Computed values

## C2H5NO2 (space group P21), at 4 GPa
mBEEF results
remark: doubtful: it includes the strain energy of another functional's geometry
relative enthalpy ΔH vs. the P31 polymorph: 0.930 meV atom⁻¹